First-principles data

HSEsol gives Al5P2As2Bi [R3m] a volume of 23.1 Å³ per atom.